formula, symmetry, case, method, remark, electron affinity [eV]
MoS3Se3W2, "Cm, No. 8", "sheet, 2 ML", PBE+D3(BJ), doubtful, 3.61
AlN, -, "(001) film, ≈8-Å-thick layer", revPBE, -, 1.41
CLi, "Immm, No. 71", "(100) slab, 5.4 Å thin film", LDA, -, 2.88
Ba2LaO6Ta, "C2/m, No. 12", "(010) slab, 12.1 Å thin film", PBEsol, -, 2.45